[r²SCAN] HfTi12Sn3 (space group Pmmm, No. 47): density of states at the Fermi level = 0.74 per eV per atom
[r²SCAN] ZrRhZn (space group Cmcm, No. 63): density of states at the Fermi level = 0.47 per eV per atom